DFT results

NiH [Fm-3m], (001) surface, 9.3 Å film by GGA-PBE -> E_surf 1.25 J/m2
NaFeAs [P4/nmm], (100) surface, 5.9 Å film by GGA-PBE (remark: doubtful) -> E_surf 0.71 J/m2
ZnO [F-43m], (110) surface, 8.1 Å film by LDA (remark: doubtful: it includes the strain energy of another functional's geometry) -> E_surf 1.19 J/m2
WN [P63mc], (10-10) surface, 10.1 Å film by rev-vdW-DF2 (remark: doubtful: it includes the strain energy of another functional's geometry) -> E_surf 1.57 J/m2
cubic SnCs2Br6(1 1 1) surface, 6.2 Å film by MACE-MPA-0 (machine-learned potential) -> E_surf 0.06 J/m2
Pb3C2Ge(11-20) surface [P3m1], 5.9 Å film by WC (remark: doubtful: it includes the strain energy of another functional's geometry) -> E_surf 0.09 J/m2
LaNaO2(11-20) surface [R-3m], 7.3 Å film by PBE+D3 (remark: doubtful: it includes the strain energy of another functional's geometry) -> E_surf 1.32 J/m2
FeB-type TiB(0 0 1) surface, 9.1 Å film by GGA-PBEsol -> E_surf 3.40 J/m2
orthorhombic AgCsCl2(0 0 1) surface, 5.8 Å film by RPBE+D3(BJ) (remark: doubtful: it includes the strain energy of another functional's geometry) -> E_surf 0.43 J/m2
AlGa3SrBa(11-20) surface [P3m1], 4.4 Å film by GGA-PBEsol -> E_surf 0.85 J/m2
cubic LaH2(1 1 0) surface, 5.9 Å film by revPBE+D3(BJ) -> E_surf 1.22 J/m2
rutile TiO2(1 0 0) surface, 11.5 Å film by GGA-PBE (remark: doubtful: it includes the strain energy of another functional's geometry) -> E_surf 0.62 J/m2 [measured: TiO2 (rutile, P42/mnm): mean surface energy 2.2 J/m² (calorimetry)]
anhydrite II (CaSO4), (0 0 1)-oriented surface, 7.0 Å film by r2SCAN+D3(BJ) (remark: doubtful: it includes the strain energy of another functional's geometry) -> E_surf 0.55 J/m2
dhcp Al [P63/mmc], (0001) surface, 16.2 Å film by CHGNet 0.3.0 (machine-learned potential) -> E_surf 0.37 J/m2 [measured: Al (Fm-3m): mean surface energy 1.14 J/m² (at 23-32% of melting temperature, possibly oxidized surface, void annealing)]
Nb2AsP(0 1 0) surface [Imm2], 3.4 Å film by optB88-vdW (remark: doubtful: it includes the strain energy of another functional's geometry) -> E_surf 1.96 J/m2
W3Ge2Si4(1 0 0) surface [Fmm2], 4.6 Å film by PET-OMat-S (machine-learned potential) -> E_surf 1.77 J/m2
D022 Pd3Nb(1 0 0) surface [I4/mmm], 5.9 Å film by r²SCAN (remark: doubtful: it includes the strain energy of another functional's geometry) -> E_surf 2.26 J/m2
monoclinic ZrO2(0 1 0) surface [P21/c], 13.1 Å film by MACE-MPA-0 (machine-learned potential) -> E_surf 2.11 J/m2 [measured: ZrO2 (monoclinic, P21/c): mean surface energy 2.9 J/m² (surface enthalpy, hydrated surface, averaged over facets, calorimetry on nanoparticles)]
chromatite (CrCaO4), (1 1 0)-oriented surface, 5.2 Å film by PET-OMAD-S (machine-learned potential) -> E_surf 0.44 J/m2
LaLuO3 [Pnma], (100) surface, 6.0 Å film by PBE+D3(BJ) (remark: doubtful: it includes the strain energy of another functional's geometry) -> E_surf 1.33 J/m2
Sn2AgPd2(11-20) surface [P3m1], 4.4 Å film by r²SCAN (remark: doubtful: it includes the strain energy of another functional's geometry) -> E_surf 0.87 J/m2
Cd2BaP2(10-11) surface [P-3m1], 6.9 Å film by r²SCAN -> E_surf 0.42 J/m2
Ta2HfSi6(0 0 1) surface [C222], 6.6 Å film by GGA-PBEsol -> E_surf 2.60 J/m2
BiInAg2Li4(11-20) surface [R3m], 11.6 Å film by PW91 (remark: doubtful: it includes the strain energy of another functional's geometry) -> E_surf 0.57 J/m2
MoN(10-10) surface [P63/mmc], 9.8 Å film by BLYP (remark: doubtful: it includes the strain energy of another functional's geometry) -> E_surf 1.49 J/m2
Rh2Ru5(1 0 0) surface [C2/m], 13.2 Å film by r²SCAN -> E_surf 2.87 J/m2
Al2GaInSb4(11-20) surface [R3m], 11.0 Å film by PET-MAD-S 1.6 (machine-learned potential) -> E_surf 0.56 J/m2
GeSc2Se2Te2 [Imm2], (010) surface, 14.2 Å film by PET-OMat-S (machine-learned potential) -> E_surf 0.18 J/m2
TaWMo [Amm2], (010) surface, 9.0 Å film by PET-OMAD-S (machine-learned potential) -> E_surf 3.12 J/m2
Al2Ga3Sb5(11-20) surface [R3m], 8.8 Å film by r²SCAN (remark: doubtful: it includes the strain energy of another functional's geometry) -> E_surf 0.58 J/m2
Cd4As2S(11-20) surface [P3m1], 4.4 Å film by r²SCAN (remark: doubtful: it includes the strain energy of another functional's geometry) -> E_surf 0.24 J/m2
Al2Mg(0 1 0) surface [Cmmm], 6.3 Å film by PET-OMat-S (machine-learned potential) -> E_surf 0.73 J/m2